CsAu2As (R-3m) | HSE06 | calculated band gap E_g 2.07 eV
Co2H (Pnnm) | PBE | E_form 0.02 eV atom⁻¹
MnPt3Ge (P4/nmm) | PBE | E_form -0.41 eV atom⁻¹
PbAlO3 (R3) | r2SCAN | mass density 8.45 g/cm^3 | energy relative to competing phases 154 meV per atom | cohesive energy 5.04 eV atom⁻¹
AgFeCl3 (R3c) | r2SCAN | E_form -0.89 eV atom⁻¹
Gd2SbO4Cl (I4/mmm) | r²SCAN+rVV10 | mass density 6.82 g/cm^3 | energy relative to competing phases 63 meV per atom | cohesive energy 5.94 eV atom⁻¹
RuVO5 (Cc) | r²SCAN+U | mass density 5.29 g/cm^3 | energy relative to competing phases 28 meV per atom
NaNbN2 (R-3m) | r²SCAN+rVV10 | calculated smallest direct gap 1.60 eV
NiGaO(PO4) (C2/m) | r2SCAN | total magnetic moment per atom 0.00 Bohr magnetons per atom
ThGeF8 (Cm) | r²SCAN+rVV10 | cell volume per atom 14.9 Å³/atom
Cs2NaFeF6 (Fm-3m) | r²SCAN+U | total magnetic moment per atom 0.00 Bohr magnetons per atom
CaCN2 (R-3m) | PBE | calculated smallest direct gap 4.38 eV